Simulation summary

NaSc2SbO6 (R3, No. 146) | HSE | calculated minimum direct energy gap 5.404 eV
Pb2ZrSnO6 (Pmm2, No. 25) | DD-RSH-CAM | calculated minimum direct energy gap 4.611 eV
RaNiCl6 (R-3m, No. 166), on the lattice of RaPdCl6 | r²SCAN | calculated minimum direct energy gap 0.300 eV
GeBi2Te4 (R-3m), -3.6% uniaxial strain along [11-20] | B1WC | calculated minimum direct energy gap 1.147 eV [measured: unstrained GeBi2Te4 (R-3m): band gap 0.2 eV (0 K)]
SrSnSe2 (Pmc21, No. 26) | HSE | calculated minimum direct energy gap 0.563 eV
KLiZn3O4 (Cm, No. 8) | GW (G0W0@r²SCAN) | calculated minimum direct energy gap 3.547 eV
C8H6I4 (P-1, No. 2), at 4.5 GPa | HSE06+D3(BJ) | calculated minimum direct energy gap 3.239 eV | m_h* (harmonic average over directions) 0.751 m₀
Sr5Ge3O8 (I4mm) | r²SCAN | calculated minimum direct energy gap 2.001 eV
Ba3Sr5Ti8O24 (P4/mmm, No. 123) | r²SCAN | calculated minimum direct energy gap 2.228 eV
HgHO (C2/m) | r²SCANh | calculated minimum direct energy gap 0.681 eV
Pb2GeI6 (R-3m, No. 166) | MGGAC | calculated minimum direct energy gap 2.366 eV
Rb2CuCl3 (I4/mmm, No. 139) | SCAN | calculated minimum direct energy gap 2.393 eV
Cd2ZnS2Se (P3m1), at 4.5 GPa | WC | calculated minimum direct energy gap 0.600 eV
C6H10O6 (C2, No. 5) | HSE06+D3 | calculated minimum direct energy gap 6.171 eV
Bi2Ge2O7 (Fd-3m, No. 227), +1.2% uniaxial strain along [001] | DD-r²SCANH | calculated minimum direct energy gap 4.821 eV
Rb4SiO4 (P-1) | DFT-LDA | calculated minimum direct energy gap 2.518 eV
C5H4N2O3S2 (P-1, No. 2), at 4 GPa | DFT-LDA | calculated minimum direct energy gap 2.076 eV
Mg2Hg2ZnTe5 (I-4m2, No. 119), +1% biaxial strain in the (001) plane | HSE | calculated minimum direct energy gap 1.291 eV
SeO2Cl2 (Fdd2) | MGGAC | calculated minimum direct energy gap 3.322 eV
Y2C3N6 (C2/m, No. 12), +1.2% biaxial strain in the (001) plane | DD-r²SCANH | calculated minimum direct energy gap 4.554 eV
Cd4SSe2Te (Amm2) | evGW@r²SCAN | calculated minimum direct energy gap 1.219 eV
K3Tl3H4F2 (C2, No. 5), on the lattice of Cs3K3H4F2 | HSE | calculated minimum direct energy gap 1.255 eV
h-WO3 (P6/mmm, No. 191) | DD-RSH-CAM | calculated minimum direct energy gap 2.780 eV [measured: WO3 (P21/c): smallest direct gap 3.5 eV (direct optical gap, photoelectrochemical)]
Al7PAs4Sb2 (R3m, No. 160) | HSE | calculated minimum direct energy gap 1.280 eV | m_h* (harmonic average over directions) 0.304 m₀